Simulation summary

According to r2SCAN, the (100) facet of SrAgZnSi2 [I-4m2] (8.5 Å slab) has a workfunction of 3.6 eV.
At the PBEsol level, the (100) facet of ZrTiN [Pmmn] (9.5 Å slab) shows a workfunction of 2.9 eV.
At the r2SCAN level, the (010) facet of Cu4Al [P21/m] (8.3 Å slab) shows a workfunction of 4.9 eV.
At the optPBE-vdW level, the (100) facet of BaCoRhGe2 [I-4m2] (6.1 Å slab) shows a workfunction of 3.5 eV.
According to BEEF-vdW, a neutral missing S atom (v_S) in a sheet of In2S2Se (supercell size: 35 atoms) (remark: doubtful) has a workfunction of 5.4 eV.
According to r2SCAN+D3(BJ)-ATM, the (100) facet of TaNbWSi6 [Fmm2] (9.2 Å slab) has a workfunction of 4.0 eV.
At the r2SCAN level, the (100) facet of Sr3As2 [Immm] (13.7 Å slab) shows a workfunction of 3.0 eV.
At the PBEsol level, the (110) surface of AgCu3 [P4/mmm] (3.8 Å film) shows a workfunction of 4.7 eV.